- FeSi2 (P4/mmm), (001) surface plane, 10.2 Å film: PBEsol+DMFT maximum dynamically screened moment of a d shell in the paramagnetic state 0.150 μB, largest instantaneous d-shell magnetic moment 1.595 μB, m*/m_band 1.139